DFT results

We ran HSE06 on a pair made of fluorine replacing carbon and nitrogen replacing carbon (F_{C}–N_{C}) in 4H-silicon carbide (#186) (4H polytype, charge -1, spin 1/2, on the hexagonal site of C and the quasi-cubic site of C, about C1 symmetry, nucleus: Si with 3 C at 1.89 to 1.94 Å, 2.97 Å from the atom with the most spin) and found that its integrated spin magnetization in the atom's Voronoi volume is 0.169 electrons, its s-orbital spin population in the atom's PAW sphere is 0.031 electrons, its p-orbital spin population in the atom's PAW sphere is 0.054 electrons and its d-orbital spin population in the atom's PAW sphere is 0.003 electrons.
When carbon replacing germanium (C_{Ge}) in zinc-blende Ge0.5Si0.5 (each chemical potential set to the energy per atom of the pure element) is calculated with rev-vdW-DF2 with HSE06 band edges (remark: not checked against measurements), the defect formation energy at mid-gap is 1.27 eV and the most stable charge state with the Fermi level at midgap is 0.00 e.
When the gas-phase dissociative ionization e⁻ + ReO(OMe) → Re(OMe) + O⁺ + 2 e⁻ is calculated with r²SCAN-D4//ωB97X-D3(BJ) (remark: not checked against measurements), the thermochemical threshold Eth(0 K) is 21.17 eV.
When zb-GaN:Ca,Ta with Ca on 33.3% and Ta on 16.7% of cation sites (stress-free, Ga24Ca16Ta8N48 SQS supercell, one configuration) is calculated with LDA (remark: not checked against measurements), the a-axis length is 4.745 angstrom.
We ran r²SCAN+rVV10 on tetragonal (P42/nmc) ZrO2 with Al on 6.25% of the cation sites and compensating vacancies on 1.56% of the O sites (clamped to the polar phase's (111) plane at -2% biaxial strain, in its own lowest orientation, one quasi-random Zr30Al2O63 cell) (remark: not checked against measurements) and found that its average ion-clamped dielectric constant ε∞ is 4.95.
When the reaction Ti(cyclo[CCHCHCHCH])Cl3* → TiCl3* + cyclo[CCHCHCHCH]* on N/Ti-terminated TiN(100) is calculated with rev-vdW-DF2 (remark: close to its periodic image, so may depend on the cell's size), the length of the breaking Ti-C bond in the transition state is 3.76 angstrom, the modulus of the imaginary harmonic frequency of the transition structure on a rigid slab is 17 1/cm, the net atomic Bader charges summed over the adsorbate in the transition state is -0.59 e and the ZPE difference between transition state and initial state is 0.01 eV.
We ran r2SCAN on an O atom (neighbours Zn at 1.98 Å (which has 4 O), Zn at 1.99 Å (4 O), In at 2.12 Å (5 O), In at 2.20 Å (4 O); 2.84 Å from the defect) at an O vacancy (charge +1; the missing O was bonded to 4 In; nearest metals In at 1.9 Å, In at 2.2 Å, In at 2.3 Å, In at 2.4 Å and Ga at 3.4 Å) in amorphous In-Ga-Zn oxide (In:Ga:Zn = 3:1:2) (remark: a learned potential made the glass; it may ionize in a larger cell) and found that its s-orbital spin population in the atom's PAW sphere is 0.010 electrons and its p-orbital spin population in the atom's PAW sphere is 0.084 electrons.
When Ta at the (11-22)[1-100] symmetric tilt boundary in hexagonal close-packed Ru (substitutional (Ru replaced), solute loading 1.06 atoms per nm²) is calculated with r2SCAN, the nearest-neighbour Ta–Ru spacing (minimum) is 2.67 angstrom, the Bader charge of the Ta solute is 1.41 e and the solute-induced expansion normal to the boundary (relative to the clean boundary) is 0.02 angstrom.
When the dissociation of RuF3(NH2)⁻ into RuF2(NH2)⁻ and F in the gas phase is calculated with ωB97M-V//ωB97X-D3(BJ) (remark: not checked against measurements), the ΔE_diss(0 K) is 4.93 eV.
When the aqueous cleavage of the Si-O bond of SiF3-OSi(OH)3 (a cluster model of SiO2) by water (helped by HF) (3 further explicit waters, etchant at 1 mol/L, associative path) is calculated with r²SCAN-D4/SMD//B3LYP-D4 (remark: this method missed its lab check), the Gibbs free energy barrier at 25 °C (largest rise from the reactants or any preceding minimum, including off-path minima) is 51.1 kJ mol⁻¹ and the per-bond log10 TST rate (rate in s⁻¹) for 1 M etchant at T = 25 °C is 3.8.
When the coherent twin interface on the (111) plane in cubic Si (silicon) (#227) is calculated with HSE06 on r²SCAN geometries (remark: not checked against measurements), the fault energy per unit area is 19.0 mJ/m².
We ran B2GP-PLYP-D3(BJ)//ωB97X-D3(BJ) on the gas-phase dissociation CH2C≡CH → CHCCH + H (parent molecule: propargyl radical) (remark: not checked against measurements; spin-contaminated) and found that its bond dissociation energy at 0 K is 4.11 eV.
When a vacancy of Te beside a vacancy of Te across the layer in free-standing monolayer 2H-WTe2 is calculated with rev-vdW-DF2, the stable charge state at midgap Fermi level is 0.00 e.
When C on O's site in HfZrO4 (Pc) (polar orthorhombic phase, Hf and Zr in alternate (001) planes, charge +3, spin 1/2, on the O site with 2 Hf and 2 Zr at a mean 2.19 Å, about C1 symmetry, nucleus: O with 1 C at 1.39 Å, 2 Zr at 2.19 to 2.34 Å and 1 Hf at 2.25 Å, 1.39 Å from the atom with the most spin) is calculated with HSE06, the p-orbital spin population in the atom's PAW sphere is 0.051 electrons.
We ran r²SCAN ΔSCF on r²SCAN+rVV10 geometries on an O atom (in H2HfO2; bonded to H and Hf) of the adsorbed product of the step O-H* + O-Hf(OH)3* → (O)2Hf(OH)2* + H2O (earlier: HfCl4 binds at O-H and loses Cl as HCl, then H2O replaces the grafted group's Cl with OH, releasing HCl (three times)) on OH-terminated m-HfO2(-111) (terminal OH: 2.3 nm⁻², bridging OH: 2.3 nm⁻²) (areal coverage of 0.76 per square nanometer) (remark: not checked against measurements; the product may have lower forms) and found that its ΔEB(O 1s) relative to O bound to 2 H in H2O(g) is -2.76 eV, its initial-state contribution to the oxygen 1s chemical shift from oxygen with 2 bonded hydrogen neighbours in H2O vapour is 0.00 eV and its O 1s final-state shift (screening part only) vs. O bonded to 2 H in H2O(g) is -2.76 eV.
When Si–C bond cleavage in the SiC or SiCO cluster model Si(CH2SiH3)(OH)2-CH2SiH3 by HF in aqueous solution (explicit solvation by 3 extra waters, 1 molar etchant, dissociative channel) is calculated with ωB97M-V/SMD//B3LYP-D4 (remark: this method missed its lab check), the Gibbs energy of activation at 25 °C taken as the largest increase from the reactants or any preceding minimum is 147.9 kJ mol⁻¹, the per-bond log10 TST rate (rate in s⁻¹) for 1 M etchant at T = 25 °C is -13.1 and the log k2 (Eyring, per bond, k2 in M⁻¹ s⁻¹, 25 °C, infinite dilution) is -13.1.